vdW-DF2 predicts that a (001)-oriented LaIrGe surface (P2_13) (12.9 Å thick film) (remark: doubtful: it includes the strain energy of another functional's geometry) has a surface energy of 1.08 J/m².

r2SCAN+D3(BJ) predicts that the (11-20) surface of AlBAs2 (R3m) (5.5 Å film) has a surface energy of 0.92 J/m².

PET-OMAD-S (machine-learned potential) gives a (100)-oriented HfTi2Ge2 surface (P4/mbm) (10.4 Å thick film) a surface energy of 2.18 J/m².

HISS gives a (110)-oriented Fe2Pt3Ni surface (P4/mmm) (7.6 Å thick film) (remark: doubtful: it includes the strain energy of another functional's geometry) a surface energy of 1.75 J/m².

PET-OMAD-S (machine-learned potential) gives the (001) surface plane of mercury(II) sulfide (HgS) (P4_2/mnm) (12.5 Å thick film) a surface energy of 0.27 J/m².

DFT-HSE06 predicts that the (001) surface of YGaF6 (Fm-3m) (16.2 Å film) has a surface energy of 0.67 J/m².

DFT (LDA) predicts that a (001)-oriented Ti2ZnO surface (Cmcm) (10.3 Å thick film) (remark: doubtful: it includes the strain energy of another functional's geometry) has a surface energy of 1.73 J/m².

HSE12+SOC gives the (11-20) surface of InAl3P2As2 (R3m) (6.0 Å film) (remark: doubtful: it includes the strain energy of another functional's geometry) a surface energy of 0.87 J/m².

DFT-HSE06 predicts that a (0001)-oriented IrAl3 surface (P6_3/mmc) (11.6 Å thick film) (remark: doubtful: it includes the strain energy of another functional's geometry) has a surface energy of 1.63 J/m².

DFT-PBEsol gives a (100)-oriented Ru3PtNi2 surface (Pmma) (5.6 Å thick film) a surface energy of 2.80 J/m².

rev-vdW-DF2 gives a (100)-oriented Zr2MoGe2 surface (P4/mbm) (13.6 Å thick film) (remark: doubtful: it includes the strain energy of another functional's geometry) a surface energy of 2.31 J/m².

PET-MAD-S 1.6 (machine-learned potential) predicts that a (100)-oriented Nb2Si surface (I4/mcm) (9.2 Å thick film) has a surface energy of 3.22 J/m².

MEAM (force field) gives the (11-20) surface of PdNi6 (R-3m) (5.0 Å film) a surface energy of 1.89 J/m².

DFT-PBEsol predicts that a (11-20)-oriented Cd3ZnS4 surface (R3m) (8.1 Å thick film) has a surface energy of 0.40 J/m².

MACE-MPA-0 (machine-learned potential) gives a (11-20)-oriented BaGaSnH surface (P3m1) (4.5 Å thick film) a surface energy of 0.61 J/m².

vdW-DF3-opt1 gives a (110)-oriented Nb2W6Mo3 surface (C2/m) (13.2 Å thick film) (remark: doubtful: it includes the strain energy of another functional's geometry) a surface energy of 3.42 J/m².

vdW-DF2 predicts that a (100)-oriented Na4GaI5 surface (C2/m) (13.1 Å thick film) (remark: doubtful: it includes the strain energy of another functional's geometry) has a surface energy of 0.38 J/m².

DFT-r2SCAN predicts that a (110)-oriented Zr3GaN surface (Cmcm) (6.4 Å thick film) has a surface energy of 2.13 J/m².

PET-MAD-S 1.6 (machine-learned potential) predicts that the (110) surface of RbNa2Bi (Fm-3m) (8.5 Å film) has a surface energy of 0.35 J/m².

BEEF-vdW gives a (11-20)-oriented Hf4AuZnN2 surface (P-6m2) (8.0 Å thick film) (remark: doubtful: it includes the strain energy of another functional's geometry) a surface energy of 1.88 J/m².

DFT-HSE06 gives a (010)-oriented CaCuBi surface (Pnma) (4.6 Å thick film) (remark: doubtful: it includes the strain energy of another functional's geometry) a surface energy of 0.73 J/m².

PET-MAD-S 1.6 (machine-learned potential) predicts that a (110)-oriented AuAg4 surface (I4/m) (4.5 Å thick film) has a surface energy of 1.13 J/m².

LDA+U predicts that a (100)-oriented YBiV2O8 surface (I-4m2) (3.6 Å thick film) (remark: doubtful: it includes the strain energy of another functional's geometry) has a surface energy of 0.73 J/m².

DFT-PBEsol gives the (11-20) surface of Y2Ni2Te (P-6m2) (6.0 Å film) a surface energy of 1.26 J/m².